* GaAs in F-43m, ordered alloy with Si on 1 of 8 As sites, neutral Ga8As7Si cell of symmetry F-43m, in shear on (111) along [11-2], other stresses relaxed: PBEsol (remark: not checked against measurements; earlier instabilities weren't tested) ideal shear strength (first maximum of the true stress) 4.97 GPa, engineering shear strain at peak shear stress 29.8 %, change in ideal shear strength relative to the pure host -1.4 %
* β-Si3N4 (0001) slab, Si-H coverage 6.0 nm⁻² and NH coverage 6.0 nm⁻², etch step (*N)2(*NH)SiH + HF(g) → (*N)(*NH)SiHF + *NH (HF breaking the Si-N back bond (to *N)), lateral cell size: 1.50 nm²: RPBE//r2SCAN+rVV10 (remark: not checked against measurements) binding energy of the reactant to the surface (negative if bound) -0.13 eV, product energy minus the sum of the isolated reactant energies 0.58 eV, reaction energy E_rxn of product formation at the best site located, referenced to infinitely separated reactants -0.14 eV
* monoclinic hafnia in P2_1/c, C_O–Nb_Hf complex, ground-state configuration in each charge state: HSE06 (remark: the supercell may bias an open shell's anisotropy; its two charges lie on unlike sites or axes; not checked against measurements) ε(+2/-1) − E_VBM at ΔV/V = -1.5% (hydrostatic) 2.679 eV, ε(+2/-1) − E_VBM at ΔV/V = +1.5% (hydrostatic) 2.665 eV, ε(+2/-1) − E_VBM at -2% biaxial (001) strain 2.743 eV, ε(+2/-1) − E_VBM at +2% biaxial (001) strain 2.652 eV, (+2/-1) charge transition level above the VBM at -1% strain under uniaxial stress along [100] 2.694 eV, (+2/-1) charge transition level above the VBM at +1% strain under uniaxial stress along [100] 2.637 eV
* Zr adatom at a close-packed Al(100) step: RPBE (remark: the same calculation in r2SCAN+rVV10 missed its lab check on metal adatoms; the adatom is metastable, as it's lower once it enters or rearranges the surface) E_ad at the lower side of the step edge (isolated-atom reference, negative = stable) -4.891 eV
* InGaZnO4 in P2/m, Li on Zn's site next to Mg on Zn's site, Ga and Zn ordered in rows, charge 0, spin 1/2, about C1 symmetry, nucleus: In with 6 O at 2.14 to 2.26 Å, 3.11 Å from the atom with the most spin: PBEsol on HSE06 geometries (remark: the isotropic part lacks core polarization) indium-115 isotropic HFC constant -16.8 MHz, axial component of the ¹¹⁵In hyperfine tensor, (A∥ − a_iso)/2 -0.28 MHz
* siloxane-terminated α-quartz SiO2(0001), bare, etch step (*O)SiF3 + Cl2(g) → *OCl + SiClF3(g) (Cl2 breaking the last Si-O back bond; once the site has reacted with 3 HF), lateral cell size: 1.44 nm²: HSE06-D3(BJ)//r2SCAN+rVV10 with a ωB97M-V cluster correction (remark: not checked against measurements) binding energy of the reactant to the surface (negative if bound) -0.24 eV, reaction energy from separated reactants to separated products 1.40 eV, adsorbed product complex energy with respect to the isolated reactants 1.16 eV, desorption energy E_des of the volatile product 0.25 eV
* SiH2Cl adsorbed on Ni-terminated δ-Ni2Si(100) (axes b < a < c) precovered with 13.4 Si per nm², 1.05 nm² cell: r2SCAN+rVV10//rev-vdW-DF2 (remark: the same calculation in rev-vdW-DF2 missed its lab check on clean surfaces; the surface itself rearranges) ΔE_form with SiH4, HCl and H2 gases as the energy reference -2.06 eV, ΔE_ads relative to the clean surface (positive = weaker adsorption) 1.00 eV
* amorphous Ga-Zn-O with Ga:Zn = 1:2, O atom (bonded to 3 Ga; 3.97 Å from the defect) at interstitial H (charge +1; as a hydroxyl; nearest metals Ga at 2.5 Å, Zn at 2.5 Å, Zn at 2.8 Å, Ga at 3.0 Å and Zn at 3.3 Å): r2SCAN (remark: such values missed their lab check; a learned potential made the glass; includes a lasting rearrangement of the glass) ¹⁷O quadrupolar coupling constant C_Q 6.33 MHz, electric-field-gradient (EFG) asymmetry η 0.32
* (100)-oriented TiN with 8.4 × 10¹⁴ chlorine atoms/cm² added to its bare surface, recoil ejection of TiCl from the surface, TiCl with 5 Ti-N bonds to the surface given 10.87 eV of translational energy straight out along the normal, its Ti starting 2.21 Å under the highest atom, single run in a 0.71 nm² cell at 0 K: r2SCAN molecular dynamics magnetisation integrated within the TiCl group's atomic spheres at t = 224.99 fs 2.06 μB
* a free-standing (110) film of 6 cation layers cut from rutile (P42/mnm) TiO2, 2×1 cell, bare, doped with 1 La for Ti and 1 F for O per 38 Å² cell, dopants in the second cation layer: LDA on r2SCAN+rVV10 geometries (remark: the same calculation in r2SCAN+rVV10 missed its lab check) seg. energy w.r.t. mid-film (negative means favorable) -0.647 eV per La
* H3O⁺-mediated Si–N hydrolysis in the SiN_x cluster model SiF3-N(SiH3)2 in aqueous acid, 2 additional explicit H₂O, etchant at 1 mol L⁻¹, associative reaction path: PBE0-D3(BJ)/SMD//B3LYP-D4 (remark: this method missed its lab check; ωB97M-V's Si-N barriers are far below those from measured etch rates) overall free-energy barrier ΔG‡ (25 °C, largest climb from the reactants or any earlier minimum) 71.9 kJ/mol, log10 of the pseudo-first-order Eyring rate constant per bond in s⁻¹ at 25 °C and 1 mol/L etchant 0.2
* cobalt monosilicide (CoSi) in P2_13, I trapped at a vacancy of Si, I coordination: 7 Co + 6 Si, vacancy E_f included, I ref.: HI with H2 evolved, Si ref.: pure element: PBEsol on rescaled r2SCAN geometries (remark: not checked against measurements) dissolution energy neglecting zero-point vibrations 5.72 eV, zero-point-corrected dissolution energy (zero-point term from r²SCAN) 5.74 eV